[PBEsol] Heusler ScPd2Sn: Allen–Dynes logarithmic average frequency = 7.3 meV, λ_L (clean limit) = 59 nm, coherence length ξ of the defect-free superconductor = 171 nm, relative width of the superconducting gap distribution on the Fermi surface = 79 %, λ⟨ω²⟩ = 70 meV²
[r²SCAN] tetragonal MoBeGa2 in I4/mmm: Allen–Dynes logarithmic average frequency = 34.0 meV, electron–phonon coupling constant times mean square phonon energy in r2SCAN = 86 meV²